formula	space group	system	method	result
SnHf2GeO8	Immm, #71	at 10 GPa	PBEsol	longest distance from Sn to its first shell of neighbours 2.079 Å; change in volume -4.213 %
ordered Sn0.5Si0.5O2	C2, #5	+1.5% uniaxial strain along [010]	PBE	longest distance from Sn to its first shell of neighbours 1.980 Å; mean transverse strain -0.291 %
Sn3SeO6	P-1	-1.6% biaxial strain in the (001) plane	rev-vdW-DF2	longest distance from Sn to its first shell of neighbours 2.772 Å; strain normal to the (001) plane 1.649 %
eta-AuSn4	Ccce	+1% biaxial strain in the (001) plane	r²SCAN	longest distance from Sn to its first shell of neighbours 3.085 Å; strain normal to the (001) plane -0.925 %
SnGe	Pmna	-	r²SCAN	longest distance from Sn to its first shell of neighbours 2.822 Å
Pt3Zn3Sn2	Pmm2	+2% biaxial strain in the (010) plane	PBEsol	longest distance from Sn to its first shell of neighbours 3.327 Å; strain normal to the (010) plane -2.272 %
PtSn4	Ccce	+2% biaxial strain in the (001) plane	PBEsol	longest distance from Sn to its first shell of neighbours 3.074 Å; strain normal to the (001) plane -1.488 %
ordered SnS0.125Te0.875	Pmmm, #47	-1% biaxial strain in the (100) plane	PBEsol	longest distance from Sn to its first shell of neighbours 3.252 Å; strain normal to the (100) plane 0.708 %